Computed values

Boltzmann equation in the hybrid HSE06, with Al's mass set to 69.7 gives HgAl2SnP4 (I-4, #82) (temperature: 300, grain: 50, mass of: Al, mass: 69.7) a mean lattice thermal conductivity in grains of 50 nm at 300 K by the Boltzmann equation in HSE06, with one element's mass changed of 3.72 W/(m K).

Boltzmann equation in the hybrid HSE06, with Ag's mass set to 300 gives AgAlSi2As4 (I-4, #82) (temperature: 300, grain: 50, mass of: Ag, mass: 300.0) a mean lattice thermal conductivity in grains of 50 nm at 300 K by the Boltzmann equation in HSE06, with one element's mass changed of 3.05 W/(m K).